First-principles data

With rev-vdW-DF2 on r2SCAN+rVV10 geometries, we obtain for one Co atom on a free-standing pristine WS2 monolayer with the trigonal prismatic 1H structure (remark: the same calculation in r2SCAN+rVV10 missed its lab check) a binding energy at the most stable site, relative to the free atom (positive = bound) of 2.50 eV and an E_TS (through-sheet penetration, free atom = 0) of 0.46 eV. Calculations on the 30° Shockley partial dislocation in SiC (silicon carbide) [F-43m] (Burgers vector 1/6⟨112⟩, line along ⟨110⟩, glide plane (111), core structure: glide set, with its core atoms paired along the line, dipole array with cores 15 Å apart) with HSE06 on r2SCAN geometries (remark: this method missed its lab check) yield an E_HOMO − E_VBM(bulk) over both dislocation cores, with bulk E_g = 2.23 eV of 0.53 eV and a lowest unoccupied state above the bulk valence band maximum, over both dislocation cores, for a bulk band gap of 2.23 eV of 2.36 eV. With ωB97X-D3(BJ), we obtain for gaseous YH2 (name: yttrium dihydride) a net atomic charge of yttrium in the Hirshfeld scheme of 0.53 e, a Hirshfeld partial charge on each hydrogen atom of -0.27 e, a Hirshfeld spin population on the Y atom of 0.96 and a Hirshfeld spin on each H of 0.02. With r2SCAN+rVV10, we obtain for a full inhibitor layer of aniline (bound by aniline → C6H6N* + ½ H2) on bare Co(0001) (1.47 nm² cell, 2.0 molecules per nm²) (remark: this method missed its lab check on layers' densities and losses) a mean ΔE_rxn per molecule of -1.33 eV and a ΔE_r of re-attaching the weakest-held molecule of -1.34 eV. Calculations on LiBi [P4/mmm] (r2SCAN structure) with r2SCAN + spin-orbit coupling + Boltzmann transport with a constant mean free path (remark: the same calculation in r2SCAN missed its lab check; a component's sign depends on the scattering that is assumed; so anisotropic that a polycrystal's value can lie far from the mean) yield an ordinary R_H at 295 K (H ∥ a, low-field limit, negative if electron-like) of 0.792 ×10⁻¹⁰ m³/C, an ordinary weak-field Hall coefficient at 295 K with the field along the c axis (negative for electron-like carriers) of -0.825 ×10⁻¹⁰ m³/C and an ordinary R_H at 295 K (low-field limit, directional average, negative if electron-like) of 0.253 ×10⁻¹⁰ m³/C. With PBEsol on r2SCAN geometries, we obtain for Cu interstitial migration in Ta (tantalum) [P4_2/mnm] (remark: the same calculation in r2SCAN missed its lab check) a maximum saddle-point energy along the path, referenced to the guest atom on a substitutional site of 3.16 eV. Calculations on on Ru(10-15), the step SiHOC(CH3)(CHC(CH3)(O))(a) → acac(a) + SiH(a) (acac: acetylacetonate) with harmonic transition-state theory on optB88-vdW//rev-vdW-DF2 (remark: the same calculation in rev-vdW-DF2 missed its lab check on barriers; the saddle has no imaginary mode on a rigid slab; a lower path, on which other bonds change too, may exist; the barrier may be far too high, as the path may not begin at the reactant's lowest pose; the saddle is mainly another motion than the bond's breaking) yield a log10(k_rev/s⁻¹) at 300 °C, per site at unit coverages of -2.1. With HSE06, we obtain for tetragonal (P42/nmc) HfO2 with Sc on 3.12% of the cation sites and Ta on 3.12% of the cation sites (stress-free, one quasi-random Hf30ScTaO64 cell) (remark: the same calculation in r2SCAN+rVV10 missed its lab check; the tetragonal cell is distorted, and is tetragonal only on average; the cell is held, and may deform if free; linear only in small fields; functionals disagree widely) a tr(ε^S)/3 (static, relative) of 26.9, a minimum principal static dielectric constant (clamped, constant strain) of 17.5, an intermediate principal component of the static permittivity tensor (clamped) of 23.5 and a maximum principal static dielectric constant, strain-clamped of 39.7. With transition-state theory on optB88-vdW//r2SCAN+rVV10, we obtain for bis(tert-butylimido)bis(dimethylamido)molybdenum adsorbed on a full inhibitor layer of trimethoxy(propyl)silane (bound by Si(nPr)(OMe)3 + H* → SiC5H13O2* + CH4O; 2.8 per nm²) on amorphous SiO2 film surface with an areal OH density of 4.1/nm² (simulation cell cross-section 1.45 nm²) (remark: not checked against measurements; one patch of a glass that a learned potential made; the slab has a lower form; with estimated vibrations) an Arrhenius desorption activation energy of the intact molecule at 250 °C of 1.01 eV, a log10[k_des,mol (s⁻¹)] at 150 °C of 7.7, a log10[k_des,mol (s⁻¹)] at 250 °C of 10.0 and a log10[k_des,mol (s⁻¹)] at 350 °C of 11.6. With ωB97M(2)//PBE0-D3(BJ), we obtain for the gas-phase reaction Pb(NMe2)4 → PbH(NMe2)3 + MeN=CH2 (remark: not checked against measurements) a ΔH^‡(298 K), single step of 162.3 kJ/mol. Calculations on the surface reaction C6H6(ads) + O(ads) → cyclo[CCHCHCHCHCH](ads) + OH(ads) on Rh(111) with rev-vdW-DF2 (remark: this method missed its lab check) yield an energy barrier measured from the isolated adsorbed reactants of 1.74 eV. With HSE06, we obtain for interstitial H in a TaN(001)/a-HfO2/TaN(001) stack (embedded 3.2 Å in the electrode at interface 1, 8.0×10¹³ cm⁻²) (remark: one site in one model; includes a wider rearrangement of the stack; not checked against measurements) a formation energy with the electron reservoir at the electrode Fermi level and H2 molecules as the atomic reservoir of 1.45 eV.